DFT results

r²SCAN gives near-interfacial V_O defect with one H atom added, a-ZrO2 on a-Al2O3 (5.4 Å into the a-ZrO2 from interface 1) (remark: one site in one model; shallow levels aren't counted; the passivant doesn't stay bonded at the defect; includes a wider rearrangement of the stack; its depth differs with its charge) an equilibrium charge state for E_F = E_VBM of a-ZrO2 of 3 e and a defect charge state with the Fermi level at the conduction band edge of amorphous ZrO2 of -1 e.